{"compound": "Ba2Pd2As", "space_group": "Immm", "system": "(100) surface", "method": "DFT-r2SCAN", "vacuum work function [eV]": 1.65}
{"compound": "ThSn", "space_group": "Fm-3m", "system": "(100) surface", "method": "DFT-PBE", "vacuum work function [eV]": 4.10}
{"compound": "β-MoGe₂(110) slab", "method": "DFT-PBE", "vacuum work function [eV]": 4.23}
{"compound": "rock-salt ThN(210) slab", "space_group": "Fm3̄m", "method": "r2SCAN+rVV10", "vacuum work function [eV]": 2.74, "lab value": "ThN (Fm-3m): work function = 3.1 eV"}
{"compound": "B2 RhGa(211) slab", "space_group": "Pm3̄m", "method": "DFT-r2SCAN", "vacuum work function [eV]": 4.69}
{"compound": "SrPd3", "space_group": "Pm-3m", "system": "(221) surface", "method": "DFT-PBE", "vacuum work function [eV]": 3.61}
{"compound": "ThCr2Si2-type BaPd₂As₂(101) slab", "method": "DFT-r2SCAN", "vacuum work function [eV]": 4.41}
{"compound": "antiperovskite Ca₃AuN(110) slab", "method": "r2SCAN+rVV10", "vacuum work function [eV]": 2.78}